DFT results

Task: estimate the r2SCAN+rVV10 result for the ligand transfer F* + TiCl4 → Cl* + TiFCl3, which hands Cl to a top Zr atom (originally bonded to 6 F) on β-ZrF4(100) slab (A = 1.54 nm² per surface cell) (remark: the saddle may be that of another motion).
Answer: chlorine-zirconium distance in the transition-state geometry, for the bond that forms 2.35 Å, titanium-fluorine distance in the transition-state geometry, for the bond that forms 1.90 Å, Ti-Cl separation at the saddle point (bond broken in the reaction) 3.76 Å, F-Zr separation at the saddle point (bond broken in the reaction) 2.23 Å and lower bound on the imaginary frequency of the transition state 66 cm^-1